MS-B86bl predicts that the Zr-Ti-Zn compound ZrTiZn in I4mm, tetragonal has a ΔE_f of -0.17 eV per atom.
DFT (PBEsol) gives In₂Ga₂N₃Sb in Amm2, orthorhombic a ΔE_f of 0.13 eV per atom.